With r²SCAN+rVV10, we obtain for NaTlTe2 [P-6m2, no. 187] a density of states at the Fermi level with spin-orbit coupling of 0.04 per eV per atom.